trigonal PtVSSe3 (P3m1)
functional: GGA-PBE
net magnetic moment: 0.21 μB per atom

PbFCl-type samarium oxide chloride, +0.8% isotropic strain within the (110) plane
functional: GGA-PBEsol
density of states within about 0.2 eV of the Fermi level: 2.401 states/eV per atom
spin polarisation near the Fermi level: 100 %
largest spin moment on one atom: 4.975 μB
energy relative to the unstrained cell: 1.037 meV/atom
mean in-plane stress, positive in tension: 1.129 GPa